Calculated properties

compound & space group & system & theory & remark & result \\
\hline
a 4-atom In cluster on bare Si(100), with buckled dimers (p(2×2)) & - & lowest form found, unreacted with the surface & DFT (PBEsol) & the same calculation in r2SCAN+rVV10 missed its lab check; the flat form isn't level & energy gain per atom on clustering of isolated adatoms (positive if clustering is favourable) 0.15 eV; energy to remove one atom from the cluster as an isolated adatom -0.03 eV; cluster binding energy per atom with respect to atoms in vacuum (> 0 if bound) 3.03 eV; reaction energy for dissociation into adsorbed fragments of 2 and 2 atoms 0.55 eV \\
the reactant complex of the gas-phase protolysis NbF5 + CH3CH2OH → Nb(CH3CH2O)F4 + HF & - & singlet & ωB97X-D3(BJ) & - & S$_{rel}$ (298 K, 1 bar, separated reactants as zero) -153.4 J/(mol K); total Hirshfeld charge of the reactant 1 fragment -0.24 e \\
beta-Ga2O3 & C2/m & S on O's site next to S on O's site, charge +1, spin 1/2, on the O site with 3 Ga at a mean 1.91 Å and the O site with 3 Ga at a mean 1.91 Å, about Ci symmetry, nucleus: Ga with 3 O at 1.81 to 1.83 Å and 1 S at 2.22 Å, 2.22 Å from the atom with the most spin, mean of 2 alike & DD-PBE0 on HSE06 geometries & this charge is never the stable one & ⁶⁹Ga nuclear quadrupole coupling eQV_zz/h 25.2 MHz; Voronoi atomic spin population ρ -0.002 electrons \\
glassy MgAl$_{2}$O$_{4}$ & - & reaction Al-O + HF → Al-F + H-O of one molecule with one Al-O bond, at one 1.76 Å bond picked for a low transition state, with the attacked Al bonded to 4 O, and the leaving O to 2 Al and 1 Mg at angles of 109° and 151° to the bond & r2SCAN on r2SCAN+rVV10 geometries & not checked against measurements; a learned potential made the glass; other bonds change too; the search is unsure in glasses with a metal & encounter complex energy relative to the infinitely separated molecule and glass -0.43 eV \\
adsorbate-free In$_{0.5}$Ga$_{0.5}$As(110) & - & etch step NF3(g) → F (on 1 In) + NF2 (on 1 As) (NF3 breaking its N-F bond), 1.46 nm² cell & r2SCAN+rVV10 & not checked against measurements; the alloy is an ordered stand-in & pre-reaction adsorption energy (negative = favorable) -0.24 eV; reaction energy from separated reactants to product -1.84 eV \\
atomic Cl on Ni-precovered (7.8 nm⁻²) Ni/Si-terminated NiSi(111) & - & 1.16 nm² cell & rev-vdW-DF2 & this method missed its lab check on clean surfaces & adsorption energy ΔE$_{ads}$ (exothermic negative) -3.94 eV; adsorption energy difference from the bare surface (positive if weaker) -0.11 eV \\
HfSSe on HfSe$_{2}$ with the S plane at the interface (S-Hf-Se upward), sliding from AbC AcB to AbC BaC stacking & - & sites lettered from the bottom, anions in capitals, strained to a common lattice & rev-vdW-DF2 & not checked against measurements & a 3.703 Å; change in electrostatic potential difference across the slab (vacuum above minus vacuum below) -95.5 mV; magnitude of ΔP_2D/2 on switching (out-of-plane dipole per unit area) 0.423 pC/m \\
GaAl3P4 & P-43m & Sn on P's site, an ordered alloy & HSE06 hybrid DFT & - & shortest Sn–Ga separation, defect charge +2 2.76 Å; magnitude of the Sn displacement from its lattice site for defect charge +2 0.01 Å; shortest Sn–Al separation, defect charge +1 2.63 Å; magnitude of the Sn displacement from its lattice site for defect charge +1 0.05 Å; shortest Sn–Ga separation, defect charge 0 2.55 Å; magnitude of the Sn displacement from its lattice site for defect charge 0 0.08 Å \\
bilayer of GaSe-type Ga2SSe (S-Ga-Ga-Se from the bottom) on HfS2 midway between AbC AccA and AbC BaaB stacking & - & sites lettered from the bottom, anions in capitals, strained to a common lattice & optB86b-vdW & not checked against measurements; sensitive to the choice of valence shells & energy relative to AbC AccA stacking 17.82 meV per unit cell; interlayer distance between facing atomic planes 3.163 Å \\
low-cristobalite SiO$_{2}$ (101) facet terminated by single silanols at 4.9/nm² & - & N atom (in C7H14HfN3; bonded to H, N and Hf; accepting an H bond from O, donating an H bond to O) of the adsorbed product of the step O-Hf(C5H5)(NMe2)2* + N2H4 → O-Hf(C5H5)(NMe2)(NHNH2)* + HNMe2 (earlier: HfCp(NMe2)3 binds at O-H and loses NMe2 as HNMe2), coverage 0.61 per nm² & r2SCAN ΔSCF on r2SCAN+rVV10 geometries & its lab check passed, but had no case like this; the product may have lower forms & binding energy E$_{b}$ of the nitrogen 1s level with respect to the vacuum level of the surface without adsorbates (calibrated to one measured line) 404.56 eV \\
monoclinic hafnium oxide & - & $\mathrm{Os_{Hf}}$ defect, charge +2, spin 1, about C1 symmetry, nucleus: Os with 7 O at 1.88 to 2.09 Å, part of the defect and with the most spin & PBEsol on HSE06 geometries & transition-metal guests' couplings missed their lab check; much of the isotropic part may be the PAW potential's error; the PAW potential made test molecules' isotropic parts too large; the orbital term is left out, and may be large; the isotropic part lacks core polarization & ¹⁸⁹Os isotropic hyperfine coupling constant -190 MHz \\
Al(CH$_{3}$)$_{2}$Cl(ads) → Al(CH$_{3}$)$_{2}$(ads) + Cl(ads) on RuAl(100) (Al termination, O precoverage 16.7 nm⁻²) & - & 1.07 nm² cell & rev-vdW-DF2 & the layer has a lower arrangement that the search missed; the surface itself rearranges; counts from the reactant's rearranged layer & Al-Cl bond length in the transition state (breaking bond) 3.10 Å; magnitude of the TS imaginary frequency with the slab atoms held fixed 91 cm⁻¹; Bader charge on the adsorbate in the transition state (net) 0.07 e; ZPE correction to the forward barrier -0.01 eV \\